Calculated properties

| compound | space group | system | method | computed direct band gap [eV] | strain energy Es [meV per atom] | direction-averaged in-plane stress σip (positive for tension) [GPa] |
|---|---|---|---|---|---|---|
| As4 Ca1 Mg5 | #164 | -3% biaxial strain in the (10-10) plane | HSE06 hybrid DFT | 2.009 | 13.34 | -3.355 |